Computed values

Calculations on the reaction CH3CH2OH* → CH2CH2OH* + H* on Mo(110) precovered with 2.9 (CH3)3CN per nm² (1.75 nm² cell) with RPBE//rev-vdW-DF2 yield a reverse activation barrier from the separately adsorbed products of 1.03 eV and a transition-state energy referenced to the vapor-phase reactant of 1.95 eV.

Calculations on the dissociation of adsorbed SiH2I2 into adsorbed SiH2I and I on PF3-precovered Ni/Si-terminated NiSi(111) (2.6 PF3/nm²) (1.16 nm² cell) with RPBE//rev-vdW-DF2 (remark: the layer rearranges into a higher form than its reference, and a lower one may exist) yield a reverse activation barrier from the separately adsorbed products of 1.72 eV.

With r2SCAN+rVV10//rev-vdW-DF2, we obtain for the dissociative step C2H2* → 2 CH* on the Si-terminated Mo3Si(110) slab precovered to 17.7 Si nm⁻² (1.35 nm² cell) (remark: the same calculation in rev-vdW-DF2 missed its lab check on clean surfaces' barriers; the surface itself rearranges; an adsorbed state may be short-lived; the search may have missed a lower arrangement of the layer; the barrier may be too low, as DFT didn't follow the whole path) a reverse activation barrier from the separately adsorbed products of 1.84 eV.

With optB88-vdW//rev-vdW-DF2, we obtain for dissociation of adsorbed SiH2I2 into SiH2I* and I* on Si-terminated NbSi2(10-12) bearing 7.8 CH3O per nm² (1.53 nm² cell) (remark: the same calculation in rev-vdW-DF2 missed its lab check on clean surfaces' barriers; the surface itself rearranges; the layer rearranges into a higher form than its reference, and a lower one may exist; an adsorbed state may be short-lived; the saddle has no imaginary mode on a rigid slab) a reverse activation barrier from the separately adsorbed products of 1.91 eV.